DFT results

The reaction Al(CH3)3(g) + NH2* → NH(Al(CH3)2)* + CH4(g) (exchange with a surface group; the two bonds swap partners) at a surface Ga atom on otherwise uncovered (101̄0) surface of GaN (H adsorbed on a neighbouring N atom, 1.32 nm² slab cell) was studied in rev-vdW-DF2//r²SCAN+rVV10 (remark: not checked against measurements), where its adsorption energy before reaction, E(adsorbed) − E(separated) equals -2.06 eV, its net reaction energy including product desorption, from separated reactants to separated products equals -1.68 eV, its reaction energy to the adsorbed product state, referenced to the separated reactants, before desorption equals -1.76 eV and its ΔE_des of the gaseous product equals 0.09 eV.
a neutral Cr atom interacting with a neutral Pd atom in vacuum (b = 0 trajectory on the lowest electronic state found, as a function of relative translational energy) was studied in scalar-relativistic PBE0 (remark: not checked against measurements), where its r_min at 1 eV equals 1.819 Å, its r_min at 3 eV equals 1.700 Å, its r_min at 10 eV equals 1.507 Å, its r_min at 30 eV equals 1.280 Å, its r_min at 100 eV equals 1.029 Å and its r_min at 300 eV equals 0.808 Å.
Within r²SCAN, an O atom (bonded to 1 In and 3 Zn; 2.58 Å from the defect) at interstitial H (charge -1; as H on metal; nearest metals Zn at 1.8 Å, Zn at 1.9 Å, In at 2.1 Å, Zn at 2.9 Å and Zn at 3.0 Å) in a-In-Zn-O (cation ratio In:Zn = 1:3) (remark: not checked against measurements; a learned potential made the glass; usually not the lowest form at this charge; without the cell's charged background, about 0.2 eV higher per unit of positive charge; with the core hole its sign may differ) is found to have an initial-state oxygen 1s core-electron binding energy minus its mean value in the film without defects of -0.10 eV and an initial-state O 1s core-level binding energy shift relative to the same atom in the defect-free structure of -0.07 eV.
Within rev-vdW-DF2, the reaction Al(CH3CH(CH2)CH3)2(CH3CH(CH3)O)* → Al(CH3CH(CH2)CH3)2* + CH3CH(CH3)O* on Al-terminated γ-TiAl(110) is found to have a TS Al···O distance (bond cleavage) of 3.15 Å, a transition-state imaginary-mode wavenumber with immobile slab atoms, sign dropped of 107 cm⁻¹, a net adsorbate charge at the transition state from Bader analysis of -1.42 e and a zero-point energy contribution to the forward activation barrier of -0.04 eV.
A substitutional Rh dopant in diamond cubic silicon (space group Fd3̄m) (charge +1, atom: Si with 1 Rh at 2.33 Å and 3 Si at 2.37 Å, 2.3 Å from the defect) was studied in HSE06 ΔSCF on r²SCAN geometries (remark: such values missed their lab check; one k-point can split like atoms by about 0.3 eV; the frozen core may make Si's shifts 10 to 20% too large), where its ΔE_B(Si 2p) relative to the perfect crystal equals 0.44 eV.
Na in an interstitial position in zincblende GeSi (space group F4̄3m) (ordered model, q = +1, n_def = 1×10²⁰ cm⁻³, without phonon-carrier scattering) was studied in PBEsol (partly with r²SCAN force constants) + T-matrix and Boltzmann transport (remark: the same calculation in r2SCAN missed its lab check on dopants that give free carriers; the real, disordered material conducts heat much less well), where its mode-averaged phonon-defect scattering rate at ν = 0.5 THz equals 0.0051 ns⁻¹, its mode-averaged phonon-defect scattering rate at ν = 1 THz equals 0.094 ns⁻¹, its mode-averaged phonon-defect scattering rate at ν = 1.5 THz equals 0.60 ns⁻¹, its mode-averaged phonon-defect scattering rate at ν = 2 THz equals 4.0 ns⁻¹, its mode-averaged phonon-defect scattering rate at ν = 3 THz equals 59 ns⁻¹ and its mode-averaged phonon-defect scattering rate at ν = 4 THz equals 75 ns⁻¹.
Within r²SCAN, a vacancy of Zr in HfZrO4 (space group Pc) (net spin 0 μB at charge -2 and 1 μB at charge -3, in a metastable form at charge -2) (remark: a lower electronic state was found; one charge is never the lowest (negative U); such values missed their lab check) is found to have a relaxation energy in charge state -2, from the equilibrium geometry of charge state -3 of 1.22 eV, a HR factor, q = -2, starting at the q = -3 geometry of 22, an effective harmonic phonon energy of the q = -2 potential energy curve in the -2/-3 configuration coordinate diagram of 49 meV and an effective harmonic phonon energy of the q = -3 potential energy curve in the -2/-3 configuration coordinate diagram of 30 meV.
the reaction MoI4* + SiH3* → MoI3* + SiH3I* on Si-terminated Mo3Si(110) was studied in optB88-vdW//rev-vdW-DF2 (remark: the same calculation in rev-vdW-DF2 missed its lab check; a lower minimum lies just before the saddle; only an estimate, as no saddle converged), where its barrier height from the separately adsorbed reactants equals 1.06 eV.
ZrCl₄ adsorbed on monolayer WSe₂ (freestanding) (non-dissociative adsorption, θ = 0.66 nm⁻²) was studied in r²SCAN+rVV10 (remark: not checked against measurements), where its binding energy to the surface (negative if bound) equals -0.46 eV.
Within HSE06 on r²SCAN geometries, an In atom (bonded to 5 O and 1 H; to 6 O without the defect; 2.06 Å from the defect) at an O vacancy holding one H (charge +1; as H on metal; the missing O was bonded to 2 In and 1 Zn; nearest metals Zn at 1.8 Å, In at 2.1 Å, In at 2.1 Å, Ga at 3.3 Å and Zn at 3.5 Å) in InGaZnO₄ (amorphous, quench rate = 3 K/ps) (remark: such values missed their lab check, which had only other elements; a learned potential made the glass; the sign means little, as η is near 1) is found to have an indium-115 quadrupolar coupling C_Q of 74 MHz.
Within HSE, oxygen vacancy near the a-Al₂O₃/a-InGaZn₄O₇ interface (0.2 Å from interface 2 in a-InGaZn₄O₇, coordinated by 1 Al, 1 In and 1 Zn) (remark: one site in one model; a metastable level; the glass itself may hold the carrier; this method missed its lab check; includes rebonding) is found to have a vertical charge transition level above the VBM of amorphous InGaZn₄O₇ (charge 0 → +1) of 0.79 eV, a reorganization energy in the final charge state, q = 0 → +1 of 1.30 eV and a mass-weighted structural difference between the equilibrium geometries in charge states +1 and 0 of 16.2 amu^½ Å.
Within r²SCAN+rVV10, PH₃ adsorbed on amorphous SiO₂ with 4.1 F per nm² (non-dissociative adsorption, θ = 0.69 nm⁻²) (remark: one small patch, and a learned potential made the glass; the surface is metastable, as it has a lower form) is found to have a d_min(P_ads···O_surf), nonbonded of 3.21 Å and a largest change in P-H bond length on adsorption of -0.002 Å.
The reaction HBr(g) → Br(surface) + 1/2 H2(g) on initially bare TiN(100), after adsorbing 8.4 Br per nm² (0.71 nm² cell) was studied in r²SCAN+rVV10 (remark: not checked against measurements), where its coverage-averaged reaction energy, 0 → this coverage equals -1.37 eV.
Within rev-vdW-DF2//r²SCAN+rVV10, the reaction Sc* + 3 F* + 2 Hacac(g) → Sc vacancy + ScF(acac)2(g) + 2 HF(g) at a top Sc atom (originally bonded to 6 F) on ScF₃(100) (6-fold coordinated site) (in-plane supercell area: 1.62 nm2) (remark: r2SCAN+rVV10 missed its lab check on which materials etch; includes a rearrangement of the surface; the vacancy's form may be peculiar to r2SCAN+rVV10) is found to have an overall energy of reaction per atom etched of 3.35 eV.
the gas-phase reaction Ga(SiMe3)Cl2 → GaCl2 + SiMe3 was studied in PBE0-D3(BJ) (remark: not checked against measurements), where its bond dissociation energy at 298 K (as an enthalpy) equals 294.4 kJ mol⁻¹ and its reaction entropy change at 298 K, 1 bar equals 158 J/(mol K).
Within rev-vdW-DF2, SiClN(C(CH3)(NCH3))(CH3) adsorbed on Ni/Si-terminated NiSi(111) (remark: some starts fell apart, so it may be short-lived) is found to have a closest N(ads)–Si(surf) contact of 1.78 Å, a closest C(ads)–Si(surf) contact of 1.98 Å, a minimum Si-Si bond length between adsorbate and surface of 2.33 Å, a max. C-N bond length (adsorbate) of 1.61 Å, a C-C bond length of the adsorbed species of 1.52 Å and a N-Si bond length of the adsorbed species of 1.90 Å.
a 3-atom Pt cluster on Ru(0001), with a full layer of H in fcc hollows (lowest form found, including any reaction with the surface) was studied in r²SCAN+rVV10 (remark: this method missed its lab check; it reacts with the surface, and a lower structure may well be missing), where its energy released per atom when isolated adatoms aggregate into the cluster (positive if exothermic) equals 0.81 eV, its energy per metal atom referenced to the bulk phase of the metal equals 0.63 eV and its E_b/n relative to isolated gas-phase atoms (positive = bound) equals 5.48 eV.
wet-chemical oxidation of the Ge-H bond in Ge(GeH₃)F₂-H (cluster model for Ge) with aqueous PAA (peracetic acid) (+3 explicit H2O, 1 M etchant, 1-step oxidation) was studied in ωB97M-V/SMD//B3LYP-D4 (remark: this method missed its lab check; B3LYP-D4 and ωB97M-V disagree, so the saddle may be misplaced; probably too high, as this functional overestimates saddles with a long O-O bond; ωB97M-V's barriers for Ge and SiGe are far above those from measured etch rates), where its ΔE‡_elec(gas) contribution to ΔG‡ (25 °C) equals 102.3 kJ mol⁻¹, its implicit solvation term in ΔG‡ (25 °C) equals -9.0 kJ mol⁻¹, its ΔZPVE term in ΔG‡ (25 °C) equals -5.4 kJ mol⁻¹, its thermal enthalpy part of the Gibbs energy barrier at 25 °C equals 2.7 kJ mol⁻¹ and its -TΔS term in the Gibbs free energy barrier at 25 °C equals 48.1 kJ mol⁻¹.
Within harmonic transition-state theory on optB88-vdW//rev-vdW-DF2, the reaction C2H5* → CH3CH* + H* on Mo(321) (remark: the same calculation in rev-vdW-DF2 missed its lab check on barriers) is found to have a 200 °C forward rate constant, log10(k/s⁻¹) of 4.4, a 300 °C forward rate constant, log10(k/s⁻¹) of 5.9, a 400 °C forward rate constant, log10(k/s⁻¹) of 6.9 and a log10 of the reverse rate constant in s⁻¹ at 300 °C, per site at unit coverages of 4.9.
Within ωB97M-V//r²SCAN+rVV10, the reaction O-H* + HfCp2Me2 → O-Hf(C5H5)Me2* + CpH (HfCp2Me2 = bis(cyclopentadienyl)dimethylhafnium) on amorphous Al₂O₃ with 7.2 OH per 100 Å² of surface (1.11 nm² periodic slab model) (remark: not checked against measurements; one patch of a glass that a learned potential made; the slab has a lower form) is found to have a reaction energy from the separated reactants to the adsorbed products of -1.22 eV, a net reaction energy with reactants and products at infinite separation of -0.46 eV, a ΔE, separated reactants → separated products, annealed surface of -0.65 eV and a gaseous product desorption energy of 0.76 eV.
Substitutional Ge on the Rh site in orthorhombic rhodium silicide (space group Pnma) was studied in LAK + defect scattering theory (remark: not checked against measurements; only the initial slope, as a whole at.% may add far less; may not be converged with the cell's size), where its orientationally averaged specific residual resistivity (dilute limit) equals 233 μΩ cm per at.%.
Within rev-vdW-DF2, the (CH₃)₃CN adlayer on the Si-terminated TaSi₂(101̄2) surface (periodic surface cell of 2.04 square nanometres) (remark: not checked against measurements) is found to have an average formation energy per adsorbate at a coverage of 3.9 nm⁻², relative to gas-phase CH₄, NH₃ and H₂ of 2.15 eV.
the gas-phase ligand exchange Ir(CH2CHCHCH2)Cp + AlH3 → IrH(CH2CHCHCH2) + AlH2Cp was studied in PBE0-D3(BJ)//ωB97X-D3(BJ) (remark: not checked against measurements), where its Δ_rH(298 K) equals 155.9 kJ mol⁻¹.
Within B2GP-PLYP-D3(BJ)//ωB97X-D3(BJ), gaseous norbornadiene (name: bicyclo[2.2.1]hepta-2,5-diene) is found to have a vertical IP of 8.54 eV and an adiabatic ionization potential of 8.12 eV.